Within optB88-vdW, a (11-20) slab of Zn2AgBa [R-3m] (6.7 Å slab) is found to have a calculated VBM–CBM gap of 0.00 eV.

A (100) slab of AlPt2Mg [I4/mmm] (10.2 Å slab) was studied in vdW-DF-cx, where its calculated VBM–CBM gap equals 0.00 eV.

The (110) surface of CsBiN [C2/m] (9.2 Å film) was studied in r2SCAN, where its calculated VBM–CBM gap equals 0.00 eV.

Within r2SCAN, Pd3AgCu3AuIn4 [P3m1] is found to have a calculated VBM–CBM gap of 0.00 eV.

InNi6V [P4/mmm] was studied in WC, where its calculated VBM–CBM gap equals 0.00 eV.

Within SOGGA, the (001) surface of Ba2PbF6 [Immm] (19.2 Å film) is found to have a calculated VBM–CBM gap of 4.47 eV.

A (100) slab of Zn3Zr2 [Fdd2] (4.6 Å slab) was studied in HSE12s, where its calculated VBM–CBM gap equals 0.00 eV.

Within r2SCAN, ordered In0.5Ga0.5AlBP3 [P1] is found to have a calculated VBM–CBM gap of 1.02 eV.

Within mTASK, an atomically thin sheet of zinc telluride [R-3m] (3L) is found to have a calculated VBM–CBM gap of 1.83 eV. When bulk ZnTe (phase not stated) is measured, the band gap is 2.26 eV (300 K, direct; zincblende and wurtzite not distinguished).

HfCs2Br2Cl3I [Fmm2] was studied in HSE06, where its calculated VBM–CBM gap equals 3.92 eV.

Within HISS+SOC, ordered Sc3Te0.5Se0.5 [Amm2] is found to have a calculated VBM–CBM gap of 0.00 eV.

Within HSE12s, a (10-10) slab of MoTiSi [P-62m] (17.8 Å slab) is found to have a calculated VBM–CBM gap of 0.00 eV.